interstitial O in amorphous In-Ga oxide (In:Ga = 1:1), at a site where it rests at charge 0 as a peroxide ion, with O bonded to Ga at 1.96 Å, Ga at 2.01 Å, and O bonded to Ga at 1.89 Å
functional: HSE06 (relaxed in HSE06)
remark: a learned potential made the glass; not checked against measurements, and a related check on crystals missed; the RPA puts such levels lower in energy; one site in one model
(0/2-) CTL below the CBM: 0.97 eV

HCHO adsorbed on Mo(111)
functional: r²SCAN+rVV10//rev-vdW-DF2
remark: the same calculation in rev-vdW-DF2 missed its lab check on binding energies
harmonic free energy of adsorption at 10 Pa and 200 °C: -1.19 eV
harmonic free energy of adsorption at 10 Pa and 300 °C: -0.93 eV
harmonic free energy of adsorption at 10 Pa and 400 °C: -0.68 eV

non-polar orthorhombic (Pbcn) HfO2, clamped to the polar phase's (001) plane at -1% biaxial strain, in its own lowest orientation
functional: RPA@r²SCAN on r²SCAN+rVV10 geometries
remark: not checked against measurements
ΔE vs. polar Pca21 film: 56.6 meV per formula unit

O impurity at the hcp Ru (11-24)[1-100] symmetric tilt GB, 1.55 solute atoms per nm²
functional: GGA-PBEsol
remark: the same calculation in r2SCAN missed its lab check
strongest-binding-site segregation energy, relative to the most stable site in bulk Ru (negative if bound): -2.09 eV